Relaxed structures from a DFT study of these cases:
- solid Y(C17H29)2(BH4) (C17H29 has SMILES CC(C)(C)c1cc(C(C)(C)C)[c-](C(C)(C)C)c1); molecular crystal, hypothetical packing copied from the Tm analogue
- gaseous Y(C17H29)2(BH4) (C17H29 has SMILES CC(C)(C)c1cc(C(C)(C)C)[c-](C(C)(C)C)c1); hypothetical packing copied from the Tm analogue

They can include metastable forms, forms that only their symmetry keeps from distorting, and reference structures, such as a clean host or a free molecule. Many lattices were held, and may come from another functional.

The crystal (Y(C17H29)2(BH4)), relaxed in rev-vdW-DF2 with the lattice free:
{"group": "C2/c", "cell": {"a": 10.407, "b": 16.007, "c": 20.0, "beta": 103.67}, "sites": [["B", "4e", 0, 0.4915, 0.75], ["C", "8f", 0.0233, 0.3043, 0.1248], ["C", "8f", 0.0408, 0.2355, 0.3527], ["C", "8f", 0.068, 0.3713, 0.3843], ["C", "8f", 0.0808, 0.1409, 0.5482], ["C", "8f", 0.1103, 0.2859, 0.6846], ["C", "8f", 0.1209, 0.0723, 0.6651], ["C", "8f", 0.1558, 0.3476, 0.0408], ["C", "8f", 0.1613, 0.3081, 0.1116], ["C", "8f", 0.1737, 0.2577, 0.3503], ["C", "8f", 0.1797, 0.3538, 0.5853], ["C", "8f", 0.1852, 0.0987, 0.6063], ["C", "8f", 0.1915, 0.3445, 0.3718], ["C", "8f", 0.1994, 0.1179, 0.2947], ["C", "8f", 0.2208, 0.2202, 0.113], ["C", "8f", 0.2223, 0.0162, 0.5755], ["C", "8f", 0.2296, 0.3126, 0.6568], ["C", "8f", 0.2495, 0.3632, 0.1668], ["H", "8f", 0.0001, 0.1728, 0.3435], ["H", "8f", 0.0008, 0.0959, 0.5277], ["H", "8f", 0.0325, 0.0339, 0.6438], ["H", "8f", 0.0353, 0.1962, 0.5656], ["H", "8f", 0.0424, 0.4506, 0.8015], ["H", "8f", 0.0476, 0.2398, 0.6517], ["H", "8f", 0.0481, 0.4338, 0.4005], ["H", "8f", 0.0487, 0.3408, 0.6879], ["H", "8f", 0.0895, 0.1254, 0.6921], ["H", "8f", 0.0914, 0.4624, 0.2405], ["H", "8f", 0.0963, 0.3092, 0.9992], ["H", "8f", 0.1056, 0.4025, 0.5878], ["H", "8f", 0.1123, 0.4107, 0.0368], ["H", "8f", 0.1227, 0.0859, 0.3149], ["H", "8f", 0.1246, 0.1606, 0.5057], ["H", "8f", 0.1326, 0.0226, 0.0602], ["H", "8f", 0.1347, 0.3087, 0.5451], ["H", "8f", 0.1412, 0.2596, 0.7367], ["H", "8f", 0.1462, 0.1387, 0.8365], ["H", "8f", 0.1524, 0.1426, 0.2434], ["H", "8f", 0.1575, 0.1797, 0.0743], ["H", "8f", 0.181, 0.2767, 0.8986], ["H", "8f", 0.1897, 0.0338, 0.7031], ["H", "8f", 0.2039, 0.4802, 0.887], ["H", "8f", 0.2166, 0.4288, 0.1621], ["H", "8f", 0.2276, 0.4294, 0.7117], ["H", "8f", 0.2336, 0.1899, 0.1636], ["H", "8f", 0.2372, 0.1161, 0.4308], ["H", "8f", 0.2396, 0.473, 0.4707], ["H", "8f", 0.2435, 0.1471, 0.9676], ["H", "8f", 0.2487, 0.3413, 0.2193], ["Y", "4e", 0, 0.3423, 0.25]]}

A free molecule (1 B, 34 C, 62 H and 1 Y atoms), relaxed in rev-vdW-DF2:
98
pbc="F F F"
H -3.624 -1.981 -2.211
H -2.806 -2.477 -0.708
H -3.055 -3.659 -2.011
H 0.612 -2.938 -2.321
H -0.599 -4.208 -1.989
H -0.258 -2.975 -0.763
H -2.323 -1.818 -4.4
H -1.82 -3.517 -4.164
H -0.596 -2.253 -4.448
H -0.153 2.741 3.796
H -0.499 3.142 2.095
H 0.631 4.147 3.029
H 2.968 2.218 0.819
H 2.378 3.85 1.242
H 1.345 2.757 0.307
H 2.141 1.855 4.476
H 2.864 3.307 3.726
H 3.43 1.683 3.258
H 2.273 2.351 -4.758
H 1.107 1.028 -4.974
H 2.355 0.928 -3.694
H 2.396 2.628 -1.873
H 2.157 3.958 -3.026
H 1.082 3.807 -1.625
H -0.823 3.903 -3.551
H -0.851 2.587 -4.748
H 0.427 3.83 -4.807
H -0.533 3.842 -0.046
H -2.016 4.742 -0.422
H -0.856 4.388 -1.709
H -2.739 3.191 -3.109
H -3.826 3.773 -1.821
H -3.804 2.044 -2.269
H -3.548 1.52 0.137
H -3.404 3.228 0.579
H -2.128 2.08 1.052
H 3.969 -3.607 2.139
H 3.804 -2.016 2.913
H 3.758 -2.158 1.129
H 1.966 -3.505 0.042
H 2.168 -4.828 1.211
H 0.558 -4.137 0.936
H 0.629 -3.864 3.632
H 1.872 -2.792 4.319
H 2.324 -4.384 3.652
H -1.582 -3.416 0.934
H -2.576 -3.818 2.349
H -0.824 -4.05 2.414
H -0.674 -2.504 4.542
H -2.455 -2.509 4.457
H -1.56 -0.965 4.521
H -2.881 -0.226 2.561
H -3.659 -1.807 2.386
H -2.784 -1.092 1.009
H 0.677 -0.504 -3.448
H -2.72 -0.052 -0.811
H 2.982 -0.232 1.912
H -1.174 0.835 2.445
H 3.948 -0.767 -0.553
H 3.177 -0.667 -2.438
H 2.478 0.535 -0.983
H 2.097 -1.455 -0.937
C -2.814 -2.605 -1.801
C -0.363 -3.139 -1.851
C -1.554 -2.468 -3.952
C 0.292 3.112 2.859
C 2.081 2.793 1.129
C 2.542 2.269 3.538
C 1.667 1.604 -4.221
C 1.631 3.235 -2.38
C -0.192 3.218 -4.13
C -1.319 3.979 -0.804
C -3.176 2.939 -2.134
C -2.832 2.346 0.251
C 3.455 -2.635 2.071
C 1.622 -3.89 1.015
C 1.661 -3.514 3.514
C -1.61 -3.39 2.033
C -1.545 -1.989 4.116
C -2.773 -1.219 2.101
C -1.464 -2.238 -2.431
C 1.475 2.236 2.427
C 0.723 2.342 -3.247
C -2.09 2.676 -1.062
C 1.931 -2.876 2.133
C -1.498 -1.954 2.568
C -0.066 -0.064 -2.789
C -1.815 0.159 -1.374
C 1.903 -0.306 2.018
C -0.273 0.261 2.251
C -1.121 -0.779 -2.172
C 1.035 0.796 2.208
C -0.137 1.326 -2.46
C -1.249 1.472 -1.534
C 1.17 -1.534 2.026
C -0.233 -1.174 2.156
B 2.969 -0.597 -1.246
Y 0.543 -0.109 -0.228
